DFT results

Sb2Ti4O11 (C2/m) by HSE06 -> volume 12.0 Å³ per atom
Ag2CuZn (C2/m) by r²SCAN -> volume 15.1 Å³ per atom
PdCuBiO (P4/nmm) by PBEsol -> volume 18.1 Å³ per atom
Fr2TlInBr6 (Fm-3m) by PBEsol+D3(BJ)-ATM+SOC -> volume 36.2 Å³ per atom